DFT results

r²SCAN predicts that Ge5SSe2Te2 (R3m) has a formation energy of -0.1 eV per atom.
When SiTa3 (P42/n) is measured, the formation enthalpy is -154 kJ/mol, or -0.399 eV/atom (298 K). r²SCAN predicts that cubic SiTa3 (Pm-3m) has a formation energy of -0.2 eV per atom.
HSE06+D3(BJ) gives trigonal Hf2SSe5Sn (P3m1) a formation energy of -1.2 eV per atom.
N12 gives tetragonal HfNbSn (I4/mmm) a formation energy of -0.4 eV per atom.